Computed values

Compound	Symmetry	Case	Theory	Remark	Result
Al3B5P5As3	P3m1	-	HISS	-	calculated widest gap near the Fermi level 0.602 eV; calculated gap between filled and empty levels 0.602 eV
Nb2MoNi	P4/mmm	(110) face, t_film = 6.8 Å	HISS	-	density of states within about 0.2 eV of the Fermi level 0.666 states/eV per atom
In4Ga3P2As5	R3m	neutral As vacancy (site 1 of 5), 42-atom cell	GGA-PBEsol	doubtful: the moment doesn't fit the electron count, so bands are partly filled on this k-mesh	net spin moment of the cell 0.750 μB; largest spin moment on one atom 0.065 μB
Ba2WInO6	Fm-3m	neutral interstitial W, 30 atoms/cell	r²SCAN	-	largest shift of a host atom 0.469 Å
K2Li2RhO4	C2/m	substitutional Na on the Li site, Na doping level: 25%	r²SCAN	-	net spin moment of the cell 2 μB; largest spin moment on one atom 0.577 μB
EuPd3	-	(111)-oriented film, thickness ≈ 7 Å, Y substituted for the outermost Eu	GGA-PBEsol	-	density of states within about 0.2 eV of the Fermi level 1.262 states/eV per atom; spin polarisation near the Fermi level 62.58 %; largest spin moment on one atom 6.394 μB
Hf3Se	Cmcm	-	optB88-vdW	-	density of states within about 0.4 eV of the Fermi level 0.655 states/eV per atom
CaPb2Br6	C2/m	two-dimensional structure, 1-layer	MS1	-	mean electron mass 0.49 electron masses
Sr4YSe5	I4/m	substitutional Hf on the Sr site, 1 out of 16	PET-OMAD-S (machine-learned potential)	-	substitution energy 3.22 eV
Ru17PtRh6	C2	-	rev-vdW-DF2	-	density of states within about 0.4 eV of the Fermi level 0.952 states/eV per atom
strontium stannate	Imma	substitutional Si on the O site (3-fold site), 1 out of 18	MACE-MPA-0 (machine-learned potential)	-	substitution energy 7.34 eV
FeCoPt2	Cm	neutral Pt vacancy (next to 4 Co, 3 Fe and 5 Pt), 36-atom supercell, elemental reference states	GGA-PBEsol	-	defect formation energy 2.19 eV